Crystal & Method & Result \\
\hline
tetragonal CuAlS$_2$(101) with a tetragonal Zr$_3$GeO$_8$(101) overlayer, lattice match 2 & r²SCAN+rVV10 & interfacial work of separation 1.53 J/m²; shortest film–substrate distance 1.70 angstrom; potential step due to the interface dipole -2.04 eV \\
Si$_{0.78125}$Ge$_{0.125}$Sn$_{0.09375}$/Si$_{0.46875}$Ge$_{0.53125}$ interface on a (001) Ge substrate & HSE06 + SOC & conduction band offset (Si$_{0.46875}$Ge$_{0.53125}$ relative to Si$_{0.78125}$Ge$_{0.125}$Sn$_{0.09375}$) 0.151 eV; valence band offset (Si$_{0.78125}$Ge$_{0.125}$Sn$_{0.09375}$ relative to Si$_{0.46875}$Ge$_{0.53125}$) -0.0932 eV; calculated band gap E$_g$ of Si$_{0.78125}$Ge$_{0.125}$Sn$_{0.09375}$ 0.623 eV; calculated band gap E$_g$ of Si$_{0.46875}$Ge$_{0.53125}$ 0.681 eV \\